[PBE] GeZrO4 in P4/nbm: theoretical density = 5.951 g cm⁻³, average nearest-neighbor distance = 1.877 Å, unit-cell parameter a = 5.176 Å, c = 4.746 Å, Ge-site bond length averaged over the 4 nearest neighbours = 1.808 Å